Within SCAN+rVV10, CuIrTi6 (space group I4/mmm) is found to have a theoretical energy band gap of 0.0 eV. Ca3WO6 (space group Fm-3m) (at 3 GPa) was studied in DFT (r2SCAN) (remark: doubtful), where its harmonic average of the effective mass of holes over crystal directions equals 1.495 m₀. Cd2HgS2Te (space group Cm) was studied in DFT (r2SCAN), where its theoretical energy band gap equals 0.4 eV. Within mBEEF, L12 FePt3 (space group Pm-3m) (+1.6% uniaxial strain along [111], other dimensions held) (remark: not the ground state) is found to have a density of states N(E) averaged over approximately E_F ± 0.2 eV of 0.842 states/eV per atom, a ⟨v_F⟩ of 4.066 10⁵ m/s, a spin polarization P close to the Fermi level of -20.75 %, a largest single-site spin moment (m_max) of 3.513 Bohr magnetons, a ΔE vs. the undeformed cell of 4.442 meV atom⁻¹ and an applied uniaxial stress (σ > 0 for tension) of 6.218 GPa. Experimentally, unstrained FePt3 (Cu3Au type, Pm-3m) has an ordered moment of 3.3 μB (for Fe, 0 K, saturation moment). Al2Co3Fe (space group P4/mmm) (+1% uniaxial strain along [001], other dimensions held) was studied in PBEsol+DMFT, where its largest paramagnetic-state d-shell local moment at long times equals 2.531 Bohr magnetons and its maximum short-time (τ = 0) d-shell moment equals 2.755 Bohr magnetons. Within mBEEF, H6Rb3Rh (space group Fm-3m) is found to have an average electron effective mass of 0.58 m₀. Pd5Ti3 (space group P4/mmm) was studied in PET-OMAD-S (machine-learned potential), where its second-order elastic constant C11 equals 177.8 GPa, its second-order elastic constant C12 equals 192.6 GPa, its second-order elastic constant C13 equals 129.4 GPa, its second-order elastic constant C33 equals 257.1 GPa and its second-order elastic constant C44 equals 62.54 GPa. Within r2SCAN+D3(BJ), HfS8Sn3 (space group P3m1) is found to have an average electron effective mass of 0.50 m₀.